With DFT-r2SCAN, we obtain for Ca at the Σ7 (321)[-111] symmetric tilt grain boundary in bcc Mo (one solute atom per 0.93 nm²) (remark: only its sign was checked against measurements) a Rice-Wang change in the work of separation per solute atom (negative if embrittling) (solute left where the cleavage finds it) of -1.54 eV and a change in the work of separation per area (solute left where the cleavage finds it) of -0.27 J/m².